Calculations on the gas-phase oxidative addition of HF to PtCl2(CO) to form PtHCl2F(CO) with ωB97M-V//ωB97X-D3(BJ) (remark: this method missed its lab check on activation energies) yield an enthalpic barrier at 298 K from infinitely separated reactants along the singlet reaction path of 112.8 kJ/mol.
Calculations on C on N's site next to Zr on Al's site in wurtzite AlN in P63mc (charge -1, spin 1/2, about Cs symmetry, nucleus: C with 3 Al at 1.89 to 1.91 Å and 1 Zr at 2.14 Å, part of the defect, 2.14 Å from the atom with the most spin) with hybrid DFT (HSE06) (remark: rough, as it's sensitive to the k-mesh) yield an isotropic HFCC for ¹³C of -8.00 MHz and a b(¹³C) (where A∥ = a + 2b) of 1.63 MHz.
Calculations on InGaZnO4 (R3m) with [H_O] = 4.9×10²⁰ cm⁻³ (1% of all O sites) (Ga and Zn on distinct layers, neutral supercell dopants, site coordinated by 1 Ga + 3 Zn, host r2SCAN lattice constants, SOC neglected) with LAK on r²SCAN geometries (remark: not checked against measurements) yield an electron–dopant scattering potential (rms matrix element × cell volume) for states 0.50 Å⁻¹ apart and 0.80 eV from the band edge of 110 eV Å³.
With r²SCAN with HSE06 band edges, we obtain for a bismuth-for-silicon substitution in hafnon (hafnium orthosilicate) (under the most favourable growth conditions for the dopant, Δμ_Bi = -1.72 eV and Δμ_Si = -7.1 eV relative to the elemental phases) (remark: an unsure finite-size correction; not converged with the cell's size; not checked against measurements) a ΔEf(q = -5) with the Fermi energy at the VBM of 33.59 eV.